Relaxed structures from a DFT study of In on W's site at the 1/2⟨111⟩ 71° mixed dislocation in W (Im-3m)

They can include metastable forms and reference structures, such as a clean host or a free molecule. Learned potentials proposed many of the starting structures, and made any amorphous part.

The defect in the dipole's cell (InW608), relaxed in PBEsol with the first 420 atoms held:
609
Lattice="37.532 0 -0.4553 1.2473 31.2353 0.4388 0 0 8.1959" pbc="T T T"
W 36.922 8.81 -0.157
W 33.022 10.916 -0.154
W 36.726 13.341 -0.213
W 33.29 2.059 -0.055
W 29.279 4.149 -0.1
W 21.42 4.219 -0.142
W 37.208 4.397 -0.07
W 25.363 6.362 -0.116
W 33.159 6.452 -0.11
W 17.566 6.561 -0.118
W 29.231 8.595 -0.12
W 21.526 8.669 -0.101
W 25.385 10.83 -0.106
W 17.797 11.057 -0.054
W 29.192 13.066 -0.135
W 21.614 13.177 -0.065
W 37.399 0.061 0.01
W 13.908 8.953 -0.039
W 6.756 9.249 0.12
W 10.371 11.446 0.058
W 6.653 13.708 0.131
W 2.994 11.273 0.212
W 3.523 6.744 0.343
W 3.838 2.419 0.469
W 7.911 0.322 0.568
W 7.907 4.784 0.565
W 15.943 0.062 0.672
W 11.978 2.424 0.666
W 35.546 11.012 0.735
W 35.432 15.554 0.689
W 24.043 4.155 0.781
W 31.907 4.207 0.823
W 16.131 4.413 0.751
W 27.957 6.356 0.797
W 20.171 6.474 0.792
W 35.771 6.537 0.798
W 12.288 6.76 0.789
W 24.091 8.611 0.802
W 31.803 8.641 0.783
W 16.423 8.842 0.838
W 27.934 10.818 0.79
W 20.313 10.959 0.836
W 24.13 13.098 0.822
W 31.718 13.124 0.751
W 35.968 2.169 0.872
W 12.826 11.303 0.92
W 16.62 13.393 0.892
W 16.709 17.959 0.935
W 9.076 9.259 1.008
W 9.16 13.718 0.997
W 12.926 15.843 0.955
W 9.161 18.182 1.005
W 5.337 20.39 1.029
W 12.977 20.359 0.983
W 1.452 22.523 1.033
W 9.16 22.655 1.008
W 13.052 24.835 1.013
W 5.264 24.85 1.003
W 1.271 26.945 0.972
W 9.16 27.111 1.008
W 5.193 29.272 0.968
W 13.122 29.267 1.047
W 5.451 11.428 1.072
W 1.678 13.475 1.123
W 5.385 15.907 1.051
W 1.591 18.018 1.079
W 1.912 8.925 1.174
W 2.36 4.516 1.311
W 6.277 6.861 1.318
W 2.561 0.18 1.399
W 6.558 2.53 1.437
W 37.383 29.07 1.386
W 10.575 0.283 1.526
W 37.806 20.226 1.523
W 37.581 24.701 1.46
W 14.682 2.297 1.61
W 10.719 4.663 1.593
W 34.229 13.221 1.635
W 37.92 15.684 1.569
W 26.66 4.128 1.707
W 18.784 4.309 1.671
W 34.549 4.293 1.742
W 22.768 6.404 1.702
W 30.556 6.389 1.712
W 14.949 6.658 1.708
W 26.66 8.584 1.707
W 18.968 8.748 1.732
W 34.368 8.715 1.682
W 30.483 10.849 1.685
W 22.843 10.88 1.731
W 26.659 13.057 1.709
W 11.452 9.096 1.848
W 15.3 11.17 1.795
W 19.111 13.28 1.779
W 15.421 15.735 1.838
W 7.911 11.514 1.931
W 11.654 13.638 1.864
W 7.902 15.95 1.929
W 11.69 18.141 1.892
W 15.507 20.279 1.878
W 7.886 20.421 1.924
W 4.017 22.598 1.932
W 11.729 22.629 1.912
W 7.863 24.883 1.917
W 3.912 27.032 1.891
W 11.777 27.084 1.933
W 7.839 29.327 1.903
W 4.376 9.074 2.019
W 4.16 13.613 1.998
W 4.102 18.114 1.963
W 15.78 29.173 1.978
W 0.517 11.131 2.072
W 0.861 6.637 2.158
W 35.952 31.177 2.249
W 5.245 0.282 2.342
W 1.129 2.289 2.257
W 5.096 4.655 2.27
W 9.261 2.533 2.429
W 13.256 0.18 2.469
W 17.369 2.176 2.541
W 9.531 6.867 2.54
W 36.726 13.341 2.519
W 32.94 15.429 2.542
W 36.627 17.897 2.471
W 29.279 4.149 2.632
W 21.42 4.219 2.59
W 13.451 4.529 2.555
W 25.363 6.362 2.616
W 33.159 6.452 2.622
W 17.566 6.561 2.614
W 29.231 8.595 2.612
W 21.526 8.669 2.631
W 36.922 8.81 2.575
W 25.385 10.83 2.626
W 33.022 10.916 2.578
W 29.192 13.066 2.597
W 37.399 0.061 2.742
W 33.29 2.059 2.677
W 37.208 4.397 2.662
W 13.908 8.953 2.693
W 17.797 11.057 2.678
W 21.614 13.177 2.667
W 14.137 13.515 2.74
W 17.91 15.619 2.723
W 10.371 11.446 2.79
W 10.42 15.925 2.807
W 14.206 18.062 2.78
W 6.628 18.173 2.849
W 10.435 20.409 2.82
W 6.588 22.644 2.835
W 14.294 22.57 2.815
W 2.66 24.786 2.824
W 10.456 24.877 2.831
W 6.541 27.09 2.815
W 2.529 29.18 2.769
W 10.478 29.326 2.844
W 6.756 9.249 2.852
W 2.994 11.273 2.944
W 6.653 13.708 2.863
W 2.88 15.809 2.904
W 2.798 20.323 2.869
W 14.401 27.02 2.856
W 3.523 6.744 3.075
W 3.838 2.419 3.201
W 7.911 0.322 3.3
W 7.907 4.784 3.297
W 15.943 0.062 3.404
W 11.978 2.424 3.398
W 35.432 15.554 3.421
W 24.043 4.155 3.513
W 16.131 4.413 3.483
W 27.957 6.356 3.529
W 20.171 6.474 3.524
W 35.771 6.537 3.53
W 12.288 6.76 3.521
W 24.091 8.611 3.534
W 31.803 8.641 3.515
W 27.934 10.818 3.522
W 35.546 11.012 3.467
W 31.718 13.124 3.483
W 35.968 2.169 3.604
W 31.907 4.207 3.555
W 16.423 8.842 3.57
W 20.313 10.959 3.568
W 24.13 13.098 3.554
W 16.62 13.393 3.624
W 9.076 9.259 3.741
W 12.826 11.303 3.652
W 9.16 13.718 3.729
W 12.926 15.843 3.687
W 16.709 17.959 3.667
W 9.161 18.182 3.737
W 12.977 20.359 3.715
W 9.16 22.655 3.74
W 13.052 24.835 3.745
W 5.264 24.85 3.735
W 1.271 26.945 3.704
W 9.16 27.111 3.74
W 5.193 29.272 3.7
W 5.451 11.428 3.804
W 5.385 15.907 3.783
W 1.591 18.018 3.811
W 5.337 20.39 3.761
W 1.452 22.523 3.765
W 13.122 29.267 3.779
W 1.912 8.925 3.906
W 1.678 13.475 3.855
W 2.36 4.516 4.043
W 6.277 6.861 4.05
W 2.561 0.18 4.131
W 37.383 29.07 4.118
W 6.558 2.53 4.169
W 37.581 24.701 4.192
W 10.576 0.283 4.258
W 14.682 2.297 4.342
W 10.719 4.663 4.325
W 37.92 15.684 4.301
W 37.806 20.226 4.255
W 26.66 4.128 4.439
W 18.784 4.309 4.403
W 22.768 6.404 4.434
W 30.556 6.389 4.444
W 14.949 6.658 4.44
W 26.66 8.584 4.439
W 34.368 8.715 4.414
W 30.483 10.849 4.417
W 26.659 13.057 4.441
W 34.229 13.221 4.367
W 34.549 4.293 4.474
W 18.968 8.748 4.464
W 22.843 10.88 4.463
W 15.3 11.17 4.526
W 19.111 13.28 4.511
W 11.452 9.096 4.58
W 11.655 13.638 4.596
W 15.421 15.735 4.57
W 11.69 18.141 4.624
W 15.507 20.279 4.61
W 11.729 22.629 4.644
W 7.863 24.883 4.649
W 3.912 27.032 4.623
W 7.839 29.327 4.635
W 7.911 11.514 4.663
W 4.16 13.613 4.73
W 7.902 15.95 4.661
W 4.102 18.114 4.695
W 7.886 20.421 4.656
W 4.017 22.598 4.664
W 11.777 27.084 4.665
W 15.78 29.173 4.71
W 4.376 9.074 4.751
W 0.517 11.131 4.804
W 0.861 6.637 4.89
W 1.129 2.289 4.989
W 5.096 4.655 5.002
W 35.952 31.177 4.981
W 5.245 0.282 5.074
W 13.256 0.18 5.201
W 9.261 2.533 5.161
W 36.627 17.897 5.203
W 17.369 2.176 5.273
W 21.42 4.219 5.322
W 13.451 4.529 5.287
W 25.363 6.362 5.348
W 17.566 6.561 5.346
W 9.53 6.866 5.272
W 29.231 8.595 5.344
W 36.922 8.81 5.307
W 33.022 10.916 5.31
W 29.192 13.066 5.329
W 36.726 13.341 5.251
W 32.94 15.429 5.274
W 33.29 2.059 5.409
W 29.279 4.149 5.364
W 37.207 4.397 5.394
W 33.159 6.452 5.354
W 21.526 8.669 5.363
W 13.908 8.953 5.425
W 25.385 10.83 5.358
W 17.797 11.057 5.41
W 21.614 13.177 5.399
W 37.399 0.061 5.474
W 10.371 11.446 5.522
W 14.137 13.515 5.472
W 17.91 15.619 5.455
W 10.42 15.925 5.539
W 14.206 18.062 5.511
W 14.294 22.57 5.547
W 6.541 27.09 5.547
W 2.529 29.18 5.501
W 6.756 9.249 5.584
W 6.653 13.708 5.595
W 2.88 15.809 5.636
W 6.628 18.173 5.581
W 2.798 20.323 5.601
W 10.435 20.409 5.552
W 6.588 22.644 5.567
W 2.66 24.786 5.556
W 10.456 24.877 5.563
W 14.401 27.02 5.588
W 10.478 29.326 5.576
W 2.994 11.273 5.676
W 3.523 6.744 5.807
W 3.838 2.419 5.933
W 7.911 0.322 6.032
W 7.907 4.784 6.029
W 15.943 0.062 6.136
W 11.978 2.424 6.13
W 24.043 4.155 6.245
W 16.131 4.413 6.215
W 31.803 8.641 6.246
W 35.546 11.012 6.199
W 31.718 13.124 6.215
W 35.432 15.554 6.153
W 35.968 2.169 6.336
W 31.907 4.207 6.287
W 27.957 6.356 6.261
W 20.171 6.474 6.256
W 35.771 6.537 6.262
W 12.288 6.76 6.253
W 24.091 8.611 6.266
W 16.423 8.842 6.302
W 27.934 10.818 6.254
W 20.313 10.959 6.3
W 24.13 13.098 6.286
W 12.826 11.303 6.384
W 16.62 13.393 6.356
W 12.926 15.843 6.419
W 16.709 17.959 6.399
W 12.977 20.359 6.447
W 1.271 26.945 6.436
W 5.193 29.272 6.432
W 9.076 9.26 6.472
W 5.451 11.428 6.536
W 9.16 13.718 6.46
W 5.385 15.907 6.515
W 1.591 18.018 6.543
W 9.161 18.182 6.469
W 5.337 20.39 6.493
W 1.452 22.523 6.497
W 9.16 22.655 6.472
W 13.052 24.835 6.477
W 5.264 24.85 6.467
W 9.16 27.111 6.472
W 13.122 29.267 6.511
W 1.912 8.925 6.638
W 1.678 13.475 6.587
W 2.36 4.516 6.775
W 6.277 6.861 6.782
W 2.561 0.18 6.863
W 6.558 2.53 6.901
W 37.581 24.701 6.924
W 37.383 29.07 6.85
W 10.575 0.283 6.99
W 37.92 15.684 7.033
W 37.806 20.226 6.987
W 14.682 2.297 7.074
W 18.784 4.309 7.135
W 10.719 4.663 7.057
W 34.368 8.715 7.146
W 30.483 10.849 7.149
W 34.229 13.221 7.099
W 26.66 4.128 7.171
W 34.549 4.293 7.206
W 22.768 6.404 7.166
W 30.556 6.389 7.176
W 14.949 6.658 7.172
W 26.66 8.584 7.171
W 18.968 8.748 7.196
W 22.843 10.88 7.195
W 26.659 13.057 7.173
W 19.111 13.28 7.243
W 11.452 9.096 7.312
W 15.3 11.17 7.259
W 11.654 13.638 7.328
W 15.421 15.735 7.302
W 15.507 20.279 7.342
W 7.911 11.514 7.395
W 7.902 15.95 7.393
W 4.102 18.114 7.427
W 11.69 18.141 7.356
W 7.886 20.421 7.388
W 4.017 22.598 7.396
W 11.729 22.629 7.376
W 7.863 24.883 7.381
W 3.912 27.032 7.355
W 11.777 27.084 7.397
W 15.78 29.173 7.442
W 7.839 29.327 7.367
W 4.376 9.074 7.483
W 0.517 11.131 7.536
W 4.16 13.613 7.462
W 0.861 6.637 7.622
W 1.129 2.289 7.721
W 5.096 4.655 7.734
W 35.952 31.177 7.713
W 5.245 0.282 7.806
W 13.256 0.18 7.933
W 9.261 2.532 7.893
W 36.627 17.897 7.935
W 17.369 2.176 8.005
W 13.451 4.529 8.019
W 9.531 6.866 8.004
W 32.94 15.429 8.006
W 14.137 13.515 8.204
W 17.91 15.619 8.187
W 14.206 18.062 8.244
W 2.529 29.18 8.234
W 10.42 15.925 8.271
W 6.628 18.173 8.313
W 2.798 20.323 8.333
W 10.435 20.409 8.284
W 6.588 22.644 8.299
W 14.294 22.57 8.279
W 2.66 24.786 8.288
W 10.456 24.877 8.295
W 14.401 27.02 8.32
W 6.541 27.09 8.279
W 10.478 29.326 8.308
W 2.88 15.809 8.368
W 25.342 1.912 -0.125
In 26.565 24.382 0.228
W 22.37 26.701 0.168
W 26.57 28.703 0.305
W 22.569 31.054 0.252
W 30.58 30.965 0.376
W 30.766 26.603 0.458
W 34.698 28.955 0.459
W 35.301 20.108 0.639
W 34.967 24.602 0.556
W 20.042 2.064 0.738
W 31.658 17.631 0.713
W 31.435 22.169 0.679
W 27.98 1.914 0.814
W 27.919 15.288 0.783
W 24.161 17.592 0.846
W 27.899 19.727 0.781
W 20.398 15.5 0.874
W 20.511 20.061 0.918
W 24.332 22.124 0.856
W 16.848 22.491 0.982
W 20.859 24.576 1.016
W 17.036 26.931 1.045
W 21.142 28.939 1.109
W 25.081 26.597 1.175
W 25.249 30.95 1.196
W 29.289 28.728 1.298
W 33.264 31.065 1.318
W 29.64 24.38 1.421
W 33.475 26.73 1.407
W 33.905 22.315 1.533
W 34.14 17.765 1.589
W 30.36 19.819 1.636
W 22.7 1.97 1.67
W 30.628 1.971 1.748
W 30.436 15.333 1.661
W 26.659 17.517 1.712
W 26.713 21.98 1.698
W 22.893 15.391 1.757
W 19.197 17.842 1.821
W 22.987 19.932 1.789
W 19.387 22.394 1.877
W 23.517 24.471 1.932
W 15.649 24.766 1.923
W 19.689 26.825 1.968
W 19.879 31.177 2.045
W 23.843 28.812 2.06
W 27.944 26.462 2.175
W 27.914 30.916 2.156
W 36.15 26.843 2.33
W 31.996 28.834 2.254
W 36.43 22.427 2.414
W 32.318 24.499 2.37
W 32.82 19.97 2.497
W 25.342 1.911 2.607
W 25.4 15.311 2.637
W 29.166 17.532 2.578
W 25.44 19.777 2.649
W 29.045 22.008 2.579
W 21.678 17.716 2.703
W 18.018 20.181 2.768
W 21.891 22.277 2.756
W 18.25 24.679 2.833
W 22.365 26.703 2.905
W 18.454 29.062 2.908
W 26.274 24.374 2.992
W 26.573 28.701 3.038
W 22.567 31.056 2.985
W 30.582 30.967 3.11
W 30.752 26.601 3.193
W 34.697 28.954 3.191
W 34.966 24.601 3.288
W 31.658 17.63 3.445
W 35.301 20.108 3.371
W 31.433 22.173 3.412
W 27.98 1.915 3.545
W 20.042 2.063 3.47
W 27.919 15.288 3.515
W 27.902 19.726 3.504
W 20.398 15.5 3.606
W 24.16 17.591 3.576
W 20.511 20.062 3.648
W 24.343 22.133 3.588
W 16.848 22.491 3.714
W 20.867 24.578 3.743
W 17.036 26.932 3.777
W 21.142 28.941 3.841
W 25.097 26.577 3.888
W 25.247 30.951 3.928
W 29.271 28.709 4.02
W 33.266 31.066 4.049
W 29.603 24.38 4.145
W 33.474 26.728 4.137
W 34.14 17.765 4.321
W 33.906 22.314 4.265
W 22.701 1.97 4.403
W 30.436 15.333 4.394
W 26.66 17.514 4.444
W 30.36 19.822 4.367
W 26.715 21.933 4.425
W 30.628 1.971 4.481
W 22.892 15.39 4.488
W 22.983 19.923 4.519
W 19.197 17.842 4.553
W 19.384 22.395 4.608
W 23.515 24.469 4.673
W 15.649 24.766 4.656
W 19.688 26.824 4.701
W 23.854 28.8 4.798
W 19.879 31.175 4.777
W 27.938 26.442 4.898
W 27.915 30.914 4.889
W 31.996 28.835 4.985
W 36.43 22.427 5.146
W 32.317 24.498 5.104
W 36.15 26.843 5.062
W 32.821 19.969 5.229
W 25.343 1.911 5.339
W 29.166 17.532 5.31
W 29.042 22.01 5.319
W 25.4 15.31 5.369
W 21.678 17.714 5.435
W 25.434 19.772 5.379
W 18.019 20.18 5.5
W 21.891 22.273 5.48
W 26.276 24.31 5.605
W 18.249 24.679 5.565
W 22.371 26.707 5.633
W 18.453 29.062 5.64
W 22.568 31.056 5.715
W 26.567 28.702 5.762
W 30.585 30.972 5.837
W 30.766 26.599 5.914
W 34.698 28.955 5.922
W 34.968 24.602 6.019
W 35.301 20.107 6.103
W 31.437 22.171 6.141
W 20.042 2.064 6.202
W 27.919 15.287 6.247
W 31.658 17.631 6.177
W 27.901 19.717 6.239
W 27.981 1.916 6.278
W 20.398 15.501 6.339
W 24.161 17.589 6.309
W 24.326 22.114 6.318
W 20.51 20.059 6.38
W 16.848 22.491 6.446
W 20.868 24.578 6.478
W 17.035 26.932 6.509
W 25.126 26.532 6.626
W 21.144 28.939 6.573
W 29.289 28.728 6.749
W 25.249 30.949 6.661
W 33.266 31.067 6.782
W 29.616 24.386 6.876
W 33.477 26.729 6.87
W 33.908 22.314 6.997
W 22.7 1.969 7.134
W 30.435 15.333 7.125
W 34.141 17.765 7.053
W 30.358 19.822 7.1
W 26.698 21.943 7.147
W 30.629 1.972 7.214
W 22.892 15.39 7.221
W 26.658 17.516 7.178
W 19.197 17.841 7.285
W 22.979 19.916 7.252
W 19.387 22.394 7.339
W 23.491 24.455 7.389
W 15.648 24.766 7.388
W 19.691 26.826 7.432
W 23.849 28.807 7.52
W 19.88 31.175 7.509
W 28.043 26.557 7.601
W 27.913 30.918 7.62
W 31.998 28.834 7.716
W 32.326 24.497 7.833
W 36.15 26.843 7.794
W 36.43 22.427 7.878
W 29.165 17.533 8.042
W 32.82 19.969 7.961
W 29.047 21.995 8.04
W 25.4 15.31 8.101
W 25.438 19.78 8.11
W 21.679 17.716 8.169
W 18.019 20.18 8.232
W 21.888 22.269 8.215
W 18.252 24.679 8.296
W 18.453 29.063 8.372
